Task: estimate the DFT-PBEsol result for BaCa2Sn (Cmcm).
Answer: DOS within ~0.2 eV of EF 0.597 states/eV per atom, Voigt–Reuss–Hill shear modulus 12.68 GPa, Hill-averaged Young's modulus 32.20 GPa, νH 0.269, vL (polycrystal) 3.315 km/s and transverse sound velocity vt of the polycrystalline aggregate 1.863 km/s

Q: What does BLYP give for the Hf-Zr-Zn-Ga compound HfZrZn2Ga4 (I4/mmm, tetragonal) ((110) biaxial strain, ε = +1%)?
A: The DOS within ~0.2 eV of EF is 0.284 states/eV per atom.

Q: What does DFT (LDA) give for TaNb2 (Fd-3m)?
A: The DOS within ~0.2 eV of EF is 0.815 states/eV per atom.

Task: estimate the hybrid DFT (HSE06) result for ordered Hf0.2Zr0.8Zn (P4/mmm, tetragonal) (ε = +1.6% along [100], all other strain components zero).
Answer: DOS within ~0.2 eV of EF 0.202 states/eV per atom, strain energy Es 2.079 meV per atom and σ (uniaxial, tension positive) 2.241 GPa

Task: estimate the DFT-PBEsol result for 4H hexagonal Ag (-2% strain applied along the [0001] axis).
Answer: DOS within ~0.2 eV of EF 0.271 states/eV per atom and mean Fermi speed 13.60 10⁵ m/s

Task: estimate the SCAN result for PbGe3 (lead germanide) (P-4m2, tetragonal).
Answer: DOS within ~0.2 eV of EF 0.103 states/eV per atom

Task: estimate the AM05 result for SrCuSe2 (strontium copper selenide) (Cmcm, orthorhombic) (+2.4% biaxial strain in (001), no Poisson relaxation).
Answer: DOS within ~0.2 eV of EF 0.147 states/eV per atom

Task: estimate the hybrid DFT (HSE06) result for the Co-Pt-Zn compound CoPt2Zn (P4mm, tetragonal) (using the CoNi2Zn cell parameters).
Answer: DOS within ~0.2 eV of EF 0.273 states/eV per atom, spin polarization around the Fermi energy -13.84 % and highest spin magnetic moment among all atomic sites 2.073 Bohr magnetons

Task: estimate the DFT-PBEsol result for TiNi2Si6 (titanium nickel silicide) (Immm, orthorhombic) (+2% biaxial strain in (010), no Poisson relaxation).
Answer: DOS within ~0.2 eV of EF 0.476 states/eV per atom, strain energy Es 9.249 meV per atom and mean in-plane normal stress in the tension-positive convention 5.169 GPa

Task: estimate the N12 result for Al5NAs2Bi2 (R3m, rhombohedral).
Answer: DOS within ~0.2 eV of EF 0.242 states/eV per atom

Task: estimate the rVV10 result for the Co-Pt compound Co4Pt5 (I4/mmm, tetragonal).
Answer: DOS within ~0.2 eV of EF 0.997 states/eV per atom, spin polarization around the Fermi energy -39.19 % and highest spin magnetic moment among all atomic sites 1.786 Bohr magnetons

Q: What does DFT (r2SCAN) give for the Ag-Cu-Al compound Ag2CuAl5 (Cmmm, orthorhombic) ((010) biaxial strain, ε = -0.75%)?
A: The DOS within ~0.2 eV of EF is 0.323 states/eV per atom, the strain energy Es is 1.323 meV per atom and the mean in-plane normal stress in the tension-positive convention is -1.735 GPa.

Q: What does HSE12s give for CaAg6Ge2 (calcium silver germanide) (P4/mmm, tetragonal)?
A: The DOS within ~0.2 eV of EF is 0.238 states/eV per atom.

Q: What does DFT (r2SCAN) give for Rh3NiAl6 (Amm2) (at 12 GPa)?
A: The DOS within ~0.2 eV of EF is 0.412 states/eV per atom.

Q: What does DFT (LDA) give for the Ba-Ru-Ga compound BaRuGa6 (P4/mmm, tetragonal)?
A: The DOS within ~0.2 eV of EF is 0.446 states/eV per atom.

Task: estimate the DFT-PBEsol result for the Pd-Ni-In compound PdNiIn2 (P3m1, trigonal).
Answer: DOS within ~0.2 eV of EF 0.657 states/eV per atom

Q: What does TM give for Mn5Os (Amm2)?
A: The DOS within ~0.2 eV of EF is 1.222 states/eV per atom.

Q: What does r²SCAN+SOC give for TaVMo (Imma) (+3.6% shear strain between [010] and [001])?
A: The DOS within ~0.2 eV of EF is 0.458 states/eV per atom.

Q: What does MS-B86bl give for Zn2Fe3Ge (zinc iron germanide) (R-3m, rhombohedral) (spin-parallel state)?
A: The DOS within ~0.2 eV of EF is 0.652 states/eV per atom, the spin polarization around the Fermi energy is -52.30 % and the highest spin magnetic moment among all atomic sites is 2.125 Bohr magnetons.

Q: What does r²SCAN+rVV10 give for HfPd2Se6 (C2/m) (on the lattice of PtPd2Se6)?
A: The DOS within ~0.2 eV of EF is 0.350 states/eV per atom.

Q: What does r²SCAN+D4 give for Cu2ZnSi2 (copper zinc silicide) (C2/m, monoclinic) ((001) biaxial strain, ε = -2%)?
A: The DOS within ~0.2 eV of EF is 0.262 states/eV per atom.

Q: What does DFT (r2SCAN) give for the Cu-Ag-Ga compound Cu4AgGa (Cmmm, orthorhombic)?
A: The DOS within ~0.2 eV of EF is 0.285 states/eV per atom.

Q: What does DFT (LDA) give for MoRu4Ge3 (molybdenum ruthenium germanide) (I4/mmm, tetragonal)?
A: The DOS within ~0.2 eV of EF is 0.988 states/eV per atom and the highest spin magnetic moment among all atomic sites is 0.710 Bohr magnetons.

Task: estimate the DFT (LDA) result for Ag2CaGeS4 (I-42m, tetragonal).
Answer: DOS within ~0.2 eV of EF 0.012 states/eV per atom